First-principles data

AlAs (F-43m) with Cd on 6.25% of the Al sites (1.4×10²¹ cm⁻³), periodic array of neutral dopants, at the undoped r2SCAN lattice, no spin-orbit coupling | LAK on r²SCAN geometries (remark: not checked against measurements) | spectral weight of the unfolded band at the Fermi surface 60 % | Cd character of the band at the Fermi surface 8.7 % | pre-doping band weight on the replaced atom at EF 1.2 %
P63mc phase of InN incorporating 2.0×10²¹ C atoms per cm³ in place of 6.25% of its In atoms, neutral-dopant supercell, cell held at the pristine r2SCAN lattice, mirror-only site symmetry, spin-orbit coupling omitted | TASK on r²SCAN geometries (remark: not checked against measurements; the host is distorted throughout the cell) | spectral weight of the unfolded band at the Fermi surface 57 % | C character of the band at the Fermi surface 5.0 % | pre-doping band weight on the replaced atom at EF 2.4 %
C-doped BP (F-43m, 6.7×10²⁰ cm⁻³, 1.56% of B sites substituted), neutral dopants in a periodic supercell, undoped r2SCAN lattice parameters, without SOC | r2SCAN meta-GGA (remark: not checked against measurements) | spectral weight of the unfolded band at the Fermi surface 65 % | C character of the band at the Fermi surface 6.6 % | pre-doping band weight on the replaced atom at EF 0.6 %